In2ZrBr6 in P-3m1 by LDA -> formation energy -1.34 eV atom⁻¹
Ni5Sn in Cmmm by r²SCAN -> formation energy -0.02 eV atom⁻¹